Calculated properties

Task: estimate the r2SCAN result for HfNi$_{4}$As$_{2}$ [P4$_{2}$/mnm, No. 136].
Answer: absorption of a small sphere in water (400 to 700 nm) 17 μm²/μm³ and absorption of a small sphere in water (700 to 1350 nm) 6.6 μm²/μm³

Q: What does r2SCAN give for La$_{3}$Pt$_{4}$Ga$_{2}$ [C2/m, No. 12]?
A: The absorption of a small sphere in water (400 to 700 nm) is 19 μm²/μm³ and the absorption of a small sphere in water (700 to 1350 nm) is 6.0 μm²/μm³.

Task: estimate the r2SCAN result for VFeRh$_{4}$Zn$_{2}$ [P4/mmm, No. 123].
Answer: absorption of a small sphere in water (400 to 700 nm) 7.7 μm²/μm³ and absorption of a small sphere in water (700 to 1350 nm) 2.6 μm²/μm³

Q: What does r2SCAN+rVV10 give for Sr$_{3}$Zn$_{2}$Bi$_{4}$ [C2/m, No. 12]?
A: The absorption of a small sphere in water (400 to 700 nm) is 12 μm²/μm³ and the absorption of a small sphere in water (700 to 1350 nm) is 5.4 μm²/μm³.

Q: What does r2SCAN give for Sc$_{3}$CoPd [Fmmm, No. 69]?
A: The absorption of a small sphere in water (400 to 700 nm) is 15 μm²/μm³ and the absorption of a small sphere in water (700 to 1350 nm) is 6.2 μm²/μm³.

Task: estimate the r2SCAN+rVV10 result for Ba$_{2}$RhSb [Amm2, No. 38].
Answer: absorption of a small sphere in water (400 to 700 nm) 20 μm²/μm³ and absorption of a small sphere in water (700 to 1350 nm) 3.4 μm²/μm³

Task: estimate the r2SCAN result for (O2)Zn2F5 [Cmmm].
Answer: absorption of a small sphere in water (400 to 700 nm) 10 μm²/μm³ and absorption of a small sphere in water (700 to 1350 nm) 7.6 μm²/μm³

Q: What does r2SCAN give for Ca$_{3}$Pd$_{4}$Ga$_{7}$ [C2/m, No. 12]?
A: The absorption of a small sphere in water (400 to 700 nm) is 19 μm²/μm³ and the absorption of a small sphere in water (700 to 1350 nm) is 4.2 μm²/μm³.

Q: What does r2SCAN give for La$_{3}$Cu$_{2}$Zn$_{3}$ [Cmcm, No. 63]?
A: The absorption of a small sphere in water (400 to 700 nm) is 21 μm²/μm³ and the absorption of a small sphere in water (700 to 1350 nm) is 4.4 μm²/μm³.

Q: What does r2SCAN give for Au$_{3}$GaAl$_{2}$ [P2$_{1}$/m, No. 11]?
A: The absorption of a small sphere in water (400 to 700 nm) is 11 μm²/μm³ and the absorption of a small sphere in water (700 to 1350 nm) is 4.0 μm²/μm³.

Task: estimate the r2SCAN result for ZrNb$_{2}$Ru [Immm, No. 71].
Answer: absorption of a small sphere in water (400 to 700 nm) 9.5 μm²/μm³ and absorption of a small sphere in water (700 to 1350 nm) 3.3 μm²/μm³

Q: What does r2SCAN give for Zr$_{4}$AgZn$_{3}$ [P4/mmm, No. 123]?
A: The absorption of a small sphere in water (400 to 700 nm) is 15 μm²/μm³ and the absorption of a small sphere in water (700 to 1350 nm) is 5.1 μm²/μm³.